First-principles data

Crystal & Space group & System & Theory & Remark & ΔE_sub [eV] \\
\hline
Mo5Si3 & C2/c & Li substituting for Si (next to 8 Mo and 2 Si), 1 in 12 & r2SCAN+rVV10 & - & 1.8 \\
BaRhCu2 & R3m & Cs substituting for Ba, 1 in 8 & r2SCAN+D3(BJ)-ATM & - & 1.8 \\
BaH2TeO2F4 & Pmn21 & Sb substituting for Te, 1 in 4 & r2SCAN+D3(BJ) & doubtful: it includes the strain energy of another functional's geometry & -0.2 \\
Hf2ZrIrN & Cmcm & Sn substituting for Ir, 1 in 6 & PET-OMAD-S (machine-learned potential) & - & 1.1 \\
SnAg2SSe2 & Cm, #8 & Mg substitutional on Ag (Mg_Ag), 1 in every 12 substituted & r²SCAN & doubtful & -1.9 \\
zincblende GaP & - & Co substitutional on Ga (Co_Ga), 1 in every 27 substituted & SevenNet-l3i5 (machine-learned potential) & - & 0.9 \\
Al12Mn & Im-3, #204 & Zn substitutional on Al (Zn_Al), 1 in every 24 substituted & optPBE-vdW & doubtful: it includes the strain energy of another functional's geometry & 0.2 \\
Cu6AgIr & P4/mmm, #123 & Cd substitutional on Ag (Cd_Ag), 1 in every 4 substituted & HSE & - & -0.3 \\